formula & system & method & remark & result \\
\hline
fluorite calcium fluoride & native fluorine interstitial, energetically preferred configuration in each charge state & r2SCAN meta-GGA & not checked against measurements & Ω$_{rel}$ at q = 0 6.3 Å³ \\
isolated neutral Tl–Tl atom pair & lowest electronic state found, interaction energy divided by the bare nuclear Coulomb repulsion & scalar-relativistic r²SCAN & not checked against measurements; lacks spin-orbit coupling, which matters here & V(r)/[Z₁Z₂e²/(4πε₀r)] at a separation of 2 Å 0.000103; V(r)/[Z₁Z₂e²/(4πε₀r)] at a separation of 2.2 Å 2.88e-05; V(r)/[Z₁Z₂e²/(4πε₀r)] at a separation of 2.4 Å -7.71e-06; V(r)/[Z₁Z₂e²/(4πε₀r)] at a separation of 2.6 Å -2.46e-05 \\